{"compound": "pre-reaction complex of the gas-phase protolysis MoO(CH3O)3Cl + CH3OH → MoO(CH3O)4 + HCl", "system": "singlet", "method": "PW6B95-D3(BJ)//ωB97X-D3(BJ)", "remark": "not checked against measurements", "enthalpy at 298 K relative to the separated reactants [kJ/mol]": -50.5}